First-principles data

Crystal	Space group	System	Theory	Lowest zone-centre optic mode frequency (negative when imaginary) [cm-1]
Co<sub>6</sub>TaAl	P4/mmm	-	SevenNet-l3i5 (machine-learned potential)	88.56
cubic Cs<sub>3</sub>Sb	-	-	PET-OMAD-S (machine-learned potential)	10.34
CdCl<sub>2</sub>	R-3m	-1.5% uniaxial strain along [1-100]	PET-OMat-S+D3(BJ) (machine-learned potential)	123.6
W2SSeTe2	P3m1	+3% biaxial strain in the (0001) plane	r²SCAN+D3(BJ)	21.88
AlCoAg	I4mm	-	MACE-MPA-0 (machine-learned potential)	105.4
HfSrSb<sub>6</sub>	Cm	-	PET-MAD-S 1.6 (machine-learned potential)	24.05
SnAgNa<sub>2</sub>	P6<sub>3</sub>/mmc	on the lattice of Na2MgSn	PBE	33.86
ordered Mo<sub>0.5</sub>W<sub>0.5</sub>S<sub>2</sub>	P-6m2	-0.5% biaxial strain in the (0001) plane	PBE+D3(BJ)	33.12